RbLiLu2S4 (R-3m) by r2SCAN+rVV10 -> net magnetic moment μ 0.00 μB per atom